DFT results

crystal; space group; case; theory; result
Y₂Mg₃Fe₂; Cmmm, orthorhombic; -; r2SCAN with spin–orbit coupling; "Y orbital moment for magnetization along the c axis -0.007 μB; Fe orbital moment for magnetization along the c axis 0.052 μB; orbital magnetic moment of yttrium with spins along the a axis -0.010 μB; orbital magnetic moment of iron with spins along the a axis 0.054 μB"
IrₓTi₁₋ₓO₂ (x = 0.75); P4₂/mnm, tetragonal; random solid solution; r2SCAN; mean absolute spin magnetic moment within Ir atomic spheres 0.09 μB
bixbyite Y₂O₃; -; carbon incorporated on the yttrium sublattice, Wyckoff position 24d at (0.28, 0, 0.25); r2SCAN with HSE06 band edges; full width at half maximum of the emission band at 300 K for hole capture at charge -2 0.83 eV
La₅Mn₂B₆; R-3m, rhombohedral; -; r2SCAN; "electric field gradient Vzz at Mn 4.18 ×10²¹ V/m²; ηQ(Mn) 0.00; Mn quadrupolar coupling constant CQ (absolute value) 33.4 MHz; highest zero-field quadrupole resonance frequency of the Mn nuclei 10.0 MHz; electric field gradient Vzz at B 0.50 ×10²¹ V/m²; ηQ(B) 0.12"